{"formula": "low-cristobalite SiO₂(101) with 4.9 single silanol groups per square nanometre", "case": "reaction O-GaEt2* + O3 → O-GaEt(OOOEt)* (oxidant's insertion; following O-H* + GaEt3 → O-GaEt2* + C2H6; the grafted Ga is bonded to one O and one OH of the surface), periodic surface cell, 1.63 nm²", "xc": "r²SCAN+rVV10", "remark": "not checked against measurements", "overall reaction energy, from the separated reactants to the product [eV]": -3.28, "reaction energy for the lowest-energy site found, from separated reactants to product [eV]": -3.45}
{"formula": "titanium disilicide", "sg": "Fddd", "case": "random substitution of silicon by indium, 4% of Si sites, equivalent to 2.9 per 100 total lattice sites", "xc": "LDA on PBEsol geometries", "N(EF) [states/(eV atom)]": 0.41}
{"formula": "molybdenum", "sg": "Im3̄m", "case": "complex of two ruthenium atoms replacing two molybdenum atoms, 108-site supercell, pair separation 4.44 Å, lattice-site separation 4.46 Å, 2 common host neighbors", "xc": "PBEsol on rescaled r²SCAN geometries", "remark": "the same calculation in r2SCAN missed its lab check on indium's pairs in Cu and Ag", "pair binding energy (positive when binding is favorable) [eV]": -0.036}
{"formula": "cubic diamond (carbon)", "case": "O_C-O_C pair, charge -2, C2h symmetry, atom: the other of the defect's two O, with 2 C as neighbours", "xc": "r²SCAN", "largest eigenvalue of the on-site force-constant matrix (all other atoms held fixed) [eV/Å²]": 55.4, "intermediate principal value of the onsite force-constant tensor Φii (all other atoms clamped) [eV/Å²]": 36.2, "smallest eigenvalue of the on-site force-constant matrix with all other atoms held fixed [eV/Å²]": 11.8}
{"formula": "antipolar orthorhombic (Pbca) HfO2 with Sc on 6.25% of the cation sites and H on 3.12% of the anion sites", "case": "stress-free, one quasi-random Hf30Sc2O62H2 cell", "xc": "r²SCAN+rVV10", "remark": "not checked against measurements", "E − E_Pca2_1 [meV per formula unit]": -17.7}
{"formula": "3C-SiC (F-43m) with O on 3.12% of the Si sites (1.5×10²¹ cm⁻³)", "case": "periodic array of neutral dopants, at the undoped r2SCAN lattice, site symmetry mm2, no spin-orbit coupling", "xc": "LAK on r²SCAN geometries", "remark": "not checked against measurements", "dopant scattering strength for electrons 0.00 eV from the band edge at scattering vector 1.44 Å⁻¹, as rms matrix element times cell volume [eV Å³]": 27}
{"formula": "aqueous conversion of [WO2(C2H2O3)(OH)2]²⁻ (distorted octahedral, singlet, ligand bound by 1 alcohol O and 1 carboxyl O) to [WO3(C2H2O3)]²⁻ (trigonal bipyramidal, singlet, ligand bound by 1 alcohol O and 1 carboxyl O)", "case": "balanced by liquid water; ligand, in any protonation state: glycolate", "xc": "ωB97M-V/SMD//B3LYP-D4 with no outer waters", "remark": "not checked against measurements", "ΔG°(25 °C) [kJ/mol]": -11.0}
{"formula": "4H-silicon carbide", "sg": "P6₃mc", "case": "vanadium atom occupying a silicon lattice site complexed with a silicon-on-carbon antisite, 4H polytype, charge +2, spin 1/2, on the hexagonal site of C and the hexagonal site of Si, about Cs symmetry, nucleus: V with 4 C at 2.14 to 2.39 Å and 6 Si at 2.17 to 2.64 Å, part of the defect and with the most spin", "xc": "HSE06", "N↑ − N↓ in the atom's Voronoi cell [electrons]": 0.889, "site-projected net spin of s character (PAW sphere) [electrons]": 0.008, "Np↑ − Np↓ in the atom's PAW sphere [electrons]": 0.009, "d-orbital spin population in the atom's PAW sphere [electrons]": 0.849}
{"formula": "a single Ag adatom on β-Si3N4(10-10) with 4.5 NH2 and 4.5 NH per nm²", "case": "unreacted with the surface", "xc": "rev-vdW-DF2", "remark": "the same calculation in r2SCAN+rVV10 missed its lab check", "adatom adsorption energy vs. free atom, sign chosen so that positive means bound [eV]": 0.54}
{"formula": "the reaction O3* → O2* + O* on Ru(10-15) precovered with 1.2 dmpd per nm²", "case": "1.69 nm² cell, dmpd: 2,4-dimethylpentadienyl", "xc": "harmonic transition-state theory on r²SCAN+rVV10//rev-vdW-DF2", "remark": "the same calculation in rev-vdW-DF2 missed its lab check on clean surfaces' barriers; no saddle was found on the path", "log10 γ (reaction probability per gas-phase collision with the surface, no blocking by the layer, 300 °C)": 0.0}
{"formula": "amorphous Ga-Zn oxide (Ga:Zn = 1:2)", "case": "O atom (bonded to 1 Ga and 2 Zn at 1.83 to 1.94 Å), defect-free, quenched sample 7", "xc": "r²SCAN", "remark": "such values missed their lab check; a learned potential made the glass", "¹⁷O NMR quadrupolar coupling parameter C_Q [MHz]": 5.49, "EFG asymmetry parameter η": 0.37}
{"formula": "O interstitial near the amorphous ZrO₂/amorphous Al₂O₃ interface", "case": "2.7 Å into the amorphous Al₂O₃ layer from interface #1, charge-+2 geometry bonded to 1 Al + 1 O, charge--2 geometry bonded to 2 Al + 1 Zr", "xc": "HSE06", "remark": "one site in one model", "total spin magnetisation in charge state +1 [μB]": 1, "nearest-neighbour distance of the O atom (O–O), q = +1 [angstrom]": 1.293, "net atomic charge on the O atom from IAO population analysis, charge state +1 [e]": -0.20, "highest Hirshfeld atomic spin density, on O, q = +1 [μB]": 0.48}
{"formula": "thermal ALD of HfN on Hf/N-terminated HfN(100) from HfCpCl3, then H2, then NH3", "case": "doses: 10 Pa for 2 s then 100 Pa for 10 s then 100 Pa for 10 s, with 5 s purges", "xc": "a mean-field microkinetic model on rev-vdW-DF2 (worse than guessing on published processes)", "remark": "this model missed its lab check; the model lacks some of a nitride's states, so a lack of growth may be false; growth from the precursor alone may be false; the model has no sink for the precursor's carbon, so any that stays limits growth; no growth of HfN; that may be false, as this functional puts deposition too far uphill", "net growth per cycle (GPC) of Hf at 100 °C [atoms/nm²]": 0.00, "net growth per cycle (GPC) of N at 100 °C [atoms/nm²]": 0.023, "net growth per cycle (GPC) of Hf at 200 °C [atoms/nm²]": 0.00, "net growth per cycle (GPC) of N at 200 °C [atoms/nm²]": 0.00, "net growth per cycle (GPC) of Hf at 300 °C [atoms/nm²]": 0.00, "net growth per cycle (GPC) of N at 300 °C [atoms/nm²]": 0.00}
{"formula": "orthorhombic antimony selenide", "sg": "Pnma", "case": "Naᵢ", "xc": "HSE06", "dNN(Na–Se) at q = +1 [angstrom]": 2.88}
{"formula": "As monovacancy near the interface of Al₂O₃-capped, Ga-terminated GaAs(001)", "case": "at 7.6 Å into GaAs off interface 1, the cation-terminated GaAs (001) upper face bordering Al₂O₃, with bonds to 4 Ga", "xc": "HSE06", "remark": "one site in one model", "total spin magnetisation in charge state -1 [μB]": 0.00, "d_min(Ga–Ga) across the vacancy, q = -1 [angstrom]": 2.77}
{"formula": "an adlayer of CH3 on Al/Cu-terminated η2-CuAl(001) (axes b < c < a)", "case": "1.23 nm² cell", "xc": "r²SCAN+rVV10//rev-vdW-DF2", "remark": "not checked against measurements; the surface itself rearranges", "ΔE_ads per adsorbate (mean, 9.7 nm^-2, negative = exothermic) [eV]": -1.75}